KBiCuCl5 (C2/c) by r2SCAN+rVV10 → principal EFG component V_zz at the K site 2.11 ×10²¹ V/m², η_Q(K) 0.29, magnitude of the K quadrupole coupling constant 3.07 MHz, highest NQR transition frequency for K 1.56 MHz, principal EFG component V_zz at the Bi site 18.2 ×10²¹ V/m², η_Q(Bi) 0.22